Crystal, Symmetry, Theory, Cell volume per atom [Å^3/atom]
LiIrPtGa4, P4/mmm, r²SCAN, 15
Tl2HgCd2Te4, No. 15, r²SCAN+rVV10, 32
Ni3In2O6, No. 12, r²SCAN+U, 11
Y4Ir3, No. 220, GGA-PBE, 23
Be3GaAsTe3, No. 160, r²SCAN+rVV10, 22
K2InAlSe4, No. 82, r²SCAN, 31
Ta4NbSi2B, No. 9, GGA-PBE, 15
CsFePO4, No. 62, r²SCAN, 17
LuTeCl, P63mc, GGA-PBE, 35
Ag2ZnSe2, No. 4, r²SCAN+rVV10, 21
MoIr6Sn, No. 187, GGA-PBE, 15
Mg2ZnN2, R-3m, r²SCAN, 14
Cs2Zn3S4, Ibam, r²SCAN+rVV10, 25
K2Zn3S4, No. 72, GGA-PBE, 24
Na2Ti2TeO8, No. 58, r²SCAN+rVV10, 13
MnNbO4, No. 119, r²SCAN, 12